Calculated properties

| Crystal | Space group | Functional | r²SCAN bandgap Eg with SOC [eV] |
|---|---|---|---|
| GeAs4Te7 | P-3m1 | r2SCAN with spin-orbit coupling | 0.13 |
| PtSiSb | Pbca | r2SCAN with spin-orbit coupling | 0.23 |